rev-vdW-DF2 predicts that dissociation of adsorbed cyclo[C(CHCH)CHCHCHCH] into cyclo[C(CHC)CHCHCHCH]* and H* on Ru(0001) (remark: not checked against measurements) has an energy change of the surface reaction, each species adsorbed on its own of -0.24 eV.